First-principles data

Within PBE0-D3(BJ)/SMD//B3LYP-D4, the reaction Sn(OH)$_{3}$-OSn(OH)$_{3}$ + HO$_{2}$⁻ (aq, Sn-O cleavage, anion O-O bond kept, SnO$_{2}$ cluster model) (3 further explicit waters, etchant at 1 mol/L, a path on which the metal first binds the new group) (remark: this method missed its lab check; includes the metal's uptake of water; the metal may hold too few waters; forms with a further bridge, which can be much lower, were left out) is found to have a Gibbs free energy change from the separated reactants to the product complex at 25 °C of -84.2 kJ mol⁻¹.
Within r2SCAN + Boltzmann transport with a constant mean free path, Nb$_{5}$Sr$_{2}$O$_{9}$ (P4/mmm, #123) (r2SCAN structure) (remark: this method missed its lab check; so anisotropic that a polycrystal's value can lie far from the mean) is found to have a normal Hall coefficient at 295 K (low field along a, negative for n-type conduction) of -2.79 ×10⁻¹⁰ m³/C, an ordinary Hall coefficient R$_{0}$ in the low-field limit (T = 295 K, H ∥ c, negative for electrons) of -4.11 ×10⁻¹⁰ m³/C and an orientation-averaged normal Hall coefficient at 295 K (low field, negative for n-type conduction) of -3.23 ×10⁻¹⁰ m³/C.
SiH$_{2}$F/RuSi(110) (CsCl-type, Ru/Si-terminated) was studied in RPBE//rev-vdW-DF2 (remark: the same calculation in rev-vdW-DF2 missed its lab check), where its E$_{form}$ (ref. HF(g), SiH$_{4}$(g), H$_{2}$(g)) equals -1.86 eV.
Within r2SCAN ΔSCF on r2SCAN+rVV10 geometries, a surface Al atom (bonded to 3 Al, and to 2 F of the adsorbate; 1.3 Å above the adsorbate-free surface's top heavy atom) beside the adsorbed product of the step MoF6 → MoF5* + F* on pristine Al(111) (coverage 0.91 per nm²) (remark: its lab check passed, but had no case like this; the product may have lower forms) is found to have an Al 2p3/2 core-level binding energy relative to E$_{F}$ (calibrated against one experimental peak) of 73.89 eV, a XPS chemical shift of Al 2p3/2 from the substrate component of 1.24 eV, an initial-state component of the Al 2p3/2 binding energy shift with respect to the substrate line of 1.04 eV and an Al 2p3/2 core-level shift from the substrate line (final-state part only) of 0.20 eV.
Ru on Ga's site in CuAu-I ordered InGaAs2 (P-4m2) (an ordered alloy, in its lowest form at each charge) was studied in DD-r2SCAN (remark: not checked against measurements), where its relaxation volume ΔV$_{rel}$ of the 0 charge state equals -4.0 Å3, its formation energy sensitivity to equibiaxial tensile strain in the (001) plane for the defect with charge 0, ∂E$_{form}$/∂ε equals -14 meV/%, its lower limit over orientations of the formation energy vs. tensile strain slope, [100] uniaxial stress in the tetragonal setting, charge 0 equals -40 meV/% and its upper limit over orientations of the formation energy vs. tensile strain slope, [100] uniaxial stress in the tetragonal setting, charge 0 equals 26 meV/%.
Within DFT-r2SCAN, an O atom (bonded to 1 In and 2 Ga; 3.08 Å from the defect) at an O vacancy (charge 0; the missing O was bonded to 1 In and 2 Ga; nearest metals Ga at 1.5 Å, Ga at 1.6 Å, In at 2.3 Å, In at 3.5 Å and Ga at 3.6 Å) in amorphous oxide of In and Ga in the atomic ratio 1:1 (remark: such values missed their lab check; a learned potential made the glass; includes a lasting rearrangement of the glass) is found to have a ¹⁷O quadrupole coupling C_Q (eQV_zz/h) of 4.87 MHz and an electric-field-gradient (EFG) asymmetry η of 0.35.
A surface O atom (bonded to 2 Hf, and to Hf of the adsorbate; 0.6 Å below the adsorbate-free surface's top heavy atom; one of 2 alike) beside the adsorbed product of the step O-H* + Hf(NEtMe)4 → O-Hf(NEtMe)3* + HNEtMe on hydroxylated (001) surface of monoclinic HfO$_{2}$ with 7.6 bridging OH groups per nm² (coverage 0.95 per nm²) was studied in HSE06 ΔSCF on r2SCAN+rVV10 geometries (remark: its lab check passed, but had no case like this; the product may have lower forms), where its BE(O 1s) relative to E$_{vac}$ of the surface prior to adsorption (single-line experimental calibration) equals 534.84 eV and its XPS chemical shift of O 1s from the substrate component equals -0.47 eV.
Within LAK on r2SCAN geometries, a Ga atom (neighbours O at 1.83, 1.86, 1.88 and 1.92 Å; nearest metal Ga at 2.75 Å; 1.89 Å from the defect) at an O vacancy (charge +1; the missing O was bonded to 2 Ga and 1 Zn; nearest metals Ga at 1.7 Å, Ga at 1.9 Å, Zn at 2.6 Å, Zn at 2.8 Å and Ga at 3.3 Å) in amorphous Ga-Zn oxide (Ga:Zn = 1:1) (remark: a learned potential made the glass; it may ionize in a larger cell; this form is never the stable one in HSE06) is found to have a s-projected atomic spin population (PAW sphere) of 0.010 electrons, a p-electron spin moment of the atom within its PAW sphere of 0.007 electrons and a d spin density integrated over the atom's PAW sphere of 0.006 electrons.